First-principles data

formula; symmetry; system; functional; remark; result
EuFe2As2; I4/mmm; -; DFT (r2SCAN); may be too low, without LO-TO splitting; highest lattice vibrational frequency 279 cm⁻¹
CuInMgTe₃; Cm, #8; -; r²SCAN+rVV10 and r²SCAN; signs depend on the cell's orientation; "piezoelectric stress coefficient e11 0.04 C/m2; piezoelectric stress coefficient e12 -0.06 C/m2; piezoelectric stress coefficient e13 -0.01 C/m2; piezoelectric stress coefficient e15 0.00 C/m2; piezoelectric stress coefficient e24 0.06 C/m2; piezoelectric stress coefficient e26 -0.05 C/m2"
GaNO₂Zn₂; Cmc2₁, #36; -; DFT (r2SCAN); -; "vibrational frequency with the highest IR intensity 370 cm⁻¹; intensity of the strongest infrared line 842 km/mol; sum of IR intensities 3715 km/mol; frequency of the highest polar LO mode 739 cm⁻¹"
olivine-type Ca₂Se₄Si; -; -; r²SCAN+rVV10; -; "phonon contribution to the Helmholtz free energy (T = 50 K) 33 meV/atom; phonon contribution to the Helmholtz free energy (T = 100 K) 28 meV/atom; phonon contribution to the Helmholtz free energy (T = 200 K) 7 meV/atom; phonon contribution to the Helmholtz free energy (T = 298 K) -23 meV/atom; phonon contribution to the Helmholtz free energy (T = 600 K) -161 meV/atom; phonon contribution to the Helmholtz free energy (T = 1000 K) -402 meV/atom"
Cd₂SeTe₃Zn₂; C2, #5; electrons as charge carriers; HSE06 + spin-orbit coupling; -; "thermoelectric power at 600 K and a carrier density of 1e+18 cm⁻³ -308 μV K⁻¹; thermoelectric power at 600 K and a carrier density of 1e+19 cm⁻³ -135 μV K⁻¹; thermoelectric power at 600 K and a carrier density of 1e+20 cm⁻³ -43 μV K⁻¹"
Li3GdP2; P-3m1; -; DFT (r2SCAN); -; "Li phonon band center 352 cm⁻¹; Gd phonon band center 103 cm⁻¹; P phonon band center 234 cm⁻¹"
2H-CuScO2; P63/mmc; -; DFT (r2SCAN); without LO-TO splitting; highest-frequency Γ mode without LO–TO splitting 745 cm⁻¹
GeMnO₅Pr; P1̄, #2; -; r²SCAN+U; -; "phonon contribution to the Helmholtz free energy (T = 50 K) 68 meV/atom; phonon contribution to the Helmholtz free energy (T = 100 K) 67 meV/atom; phonon contribution to the Helmholtz free energy (T = 200 K) 58 meV/atom; phonon contribution to the Helmholtz free energy (T = 298 K) 41 meV/atom; phonon contribution to the Helmholtz free energy (T = 600 K) -44 meV/atom; phonon contribution to the Helmholtz free energy (T = 1000 K) -213 meV/atom"
FeGaMnO₄; Imma, #74; for T = 600 K; r²SCAN+U; -; "phonon frequency below which 50% of the heat is carried 67 cm⁻¹; phonon frequency below which 90% of the heat is carried 193 cm⁻¹"
GaS₃Si; P3̄1m, #162; hole carriers; r²SCAN + spin-orbit coupling; -; "thermoelectric power at 900 K and a carrier density of 1e+18 cm⁻³ 761 μV K⁻¹; thermoelectric power at 900 K and a carrier density of 1e+19 cm⁻³ 563 μV K⁻¹; thermoelectric power at 900 K and a carrier density of 1e+20 cm⁻³ 364 μV K⁻¹; thermoelectric power at 900 K and a carrier density of 1e+21 cm⁻³ 164 μV K⁻¹"
AsO₂; P1̄, #2; for T = 300 K; r²SCAN+rVV10; -; "median vg (heat carriers, highest-κ direction) 2.1 km/s; median phonon lifetime (heat-carrying modes, κ_max direction) 14 ps"
FeB2; Pnma; at 600 K; DFT (r2SCAN); -; "κL ∥ a (within one 100 nm grain) 14 W m-1 K-1; b-axis κph within one 100 nm crystallite 16 W m-1 K-1; lattice contribution to the thermal conductivity along c within one grain of size 100 nm 15 W m-1 K-1"
Al₄Ge₂IrY₂; I4/mmm, #139; -; DFT (r2SCAN); -; "Tc assuming an effective Coulomb repulsion μ* of 0.10 0.00 K; Tc assuming an effective Coulomb repulsion μ* of 0.16 0.00 K"
BaSrF4; I41/amd; -; DFT (r2SCAN); -; "vibrational frequency with the highest IR intensity 200 cm⁻¹; intensity of the strongest infrared line 820 km/mol; sum of IR intensities 1293 km/mol; frequency of the highest polar LO mode 363 cm⁻¹"
MoSTe; R3m, #160; for T = 600 K; r²SCAN+rVV10; -; "phonon frequency below which 50% of the heat is carried 71 cm⁻¹; phonon frequency below which 90% of the heat is carried 118 cm⁻¹"
PRuS; P2₁/c, #14; -; DFT (r2SCAN); -; formation energy -0.7 eV per atom